First-principles data

r2SCAN+U gives Na₂CaV₄O₁₂ [P4/nbm] a bulk modulus B of 49 GPa.
r2SCAN meta-GGA gives PbAu₃O₆ [R3̄] a bulk modulus B of 71 GPa.
r2SCAN meta-GGA gives Ba₂₄HfMo₇O₄₈ [P1] a bulk modulus B of 90 GPa.
r2SCAN+rVV10 gives Sr₂ZnSi₂O₇ [P4̄2₁m] a bulk modulus B of 101 GPa.
r2SCAN meta-GGA predicts that double perovskite Ba₂MgTeO₆ has a bulk modulus B of 126 GPa.
r2SCAN meta-GGA predicts that CsC₄O₃N₂H₄Br [P2₁/c] has a bulk modulus B of 12 GPa.
r2SCAN+rVV10 gives Na₃SbTe₃ [P2₁3] a bulk modulus B of 18 GPa.
r2SCAN meta-GGA gives Tm₂NpO₆ [P4₂/mnm] a bulk modulus B of 165 GPa.
r2SCAN meta-GGA gives Mn₂FeSn₃ [Cmmm] a bulk modulus B of 74 GPa.
r2SCAN+rVV10 gives Hf2Hg [I4/mmm] a bulk modulus B of 127 GPa.
r2SCAN meta-GGA predicts that quaternary Heusler VFeCoAl [F4̄3m] has a bulk modulus B of 181 GPa.
r2SCAN meta-GGA gives Zr3Mn8Al [P3m1] a bulk modulus B of 77 GPa.
r2SCAN meta-GGA gives ScPt5Ge [P4/mmm] a bulk modulus B of 210 GPa.
r2SCAN+rVV10 predicts that ZnSe has a bulk modulus B of 68 GPa. Experimentally, ZnSe (F-43m) has a bulk modulus of 62.5 GPa.
r2SCAN meta-GGA gives Zr₂V₃Ni [P6₃/mmc] a bulk modulus B of 136 GPa.
DFT (PBEsol) gives NbCrSi [P6̄2m] a bulk modulus B of 227 GPa.
r2SCAN meta-GGA predicts that AgZnGaSe3 [I-42d] has a bulk modulus B of 61 GPa.
r2SCAN meta-GGA gives KZnSb [P6₃/mmc] a bulk modulus B of 29 GPa.
r2SCAN meta-GGA gives Y₂RhGa [Fm3̄m] a bulk modulus B of 92 GPa.
r2SCAN meta-GGA predicts that orthorhombic SrBi₂Nb₂O₉ has a bulk modulus B of 72 GPa.
r2SCAN meta-GGA gives Rh₁₈Zn₁₀SiB₈ [P4/mbm] a bulk modulus B of 220 GPa.
r2SCAN+rVV10 predicts that Er₄GeSe₃ [I4/mmm] has a bulk modulus B of 88 GPa.
r2SCAN+D4 gives HfSiTe [P4/nmm] a bulk modulus B of 49 GPa.
r2SCAN+rVV10 gives LaSi₂P₆ [Cmc2₁] a bulk modulus B of 68 GPa.
r2SCAN meta-GGA predicts that InZr4S8 [R-3m] has a bulk modulus B of 23 GPa.
r2SCAN meta-GGA predicts that Tm3RhGe2 [Pnma] has a bulk modulus B of 88 GPa.
r2SCAN meta-GGA predicts that Y₂Ga₇ [P3̄m1] has a bulk modulus B of 79 GPa.
r2SCAN+rVV10 gives Rb2Ti2Se5 [C2/m] a bulk modulus B of 23 GPa.
r2SCAN meta-GGA gives NaCaYCdF₈ [I4̄m2] a bulk modulus B of 87 GPa.
r2SCAN meta-GGA predicts that Ni₅Ir₄ [I4/mmm] has a bulk modulus B of 262 GPa.
r2SCAN meta-GGA predicts that Rb₅YO₄ [Pbca] has a bulk modulus B of 29 GPa.
r2SCAN meta-GGA predicts that UMnZn2 [P21/m] has a bulk modulus B of 97 GPa.